Simulation summary

We ran HSE on Ir2 La2 Pt4 Zn1 [C2/m] (remark: doubtful: it includes the strain energy of another functional's geometry) and found that its ΔE_mix vs. P-3m1 La2Pt6Zn and P-3m1 La2Ir6Zn is 76.51 meV per atom.
We ran HSE on Cd1 Pb5 Se3 Te3 [P3m1] and found that its computed max. energy gap near E_F is 0.988 eV and its computed gap between the highest occupied and lowest unoccupied levels is 0.988 eV.
When an iridium dopant on a ruthenium site (Ir_Ru) in Al1 N2 Ru1 Ti4 [P-6m2] (1 in every 4 substituted) is calculated with HSE, the density of electronic states g(E) within roughly 0.4 eV on either side of the Fermi level is 0.415 states/eV per atom.
We ran GGA-PBEsol on Cs2ZnSnTe2Se2 [C2] and found that its cell volume per atom is 34 A^3/atom.
We ran GGA-PBEsol on Au substituting for Sn in Ti2Sn [P63/mmc] (1 in 12) and found that its density of electronic states g(E) within roughly 0.4 eV on either side of the Fermi level is 1.001 states/eV per atom.
When Al3 N8 Sc5 [P-4] is calculated with r²SCAN+D3(BJ), the computed max. energy gap near E_F is 2.902 eV and the computed gap between the highest occupied and lowest unoccupied levels is 2.902 eV.
We ran rVV10 on a freestanding sheet of Sb5 Sc1 Se6 Te3 [Cm] (2L) and found that its cleavage energy E_cl is 0.5 J/m2.
When a sheet of AsSeCl [C2/m] (1 layer) is calculated with EV93, the directional harmonic mean hole mass ⟨1/m_h*⟩⁻¹ is 0.833 m_0.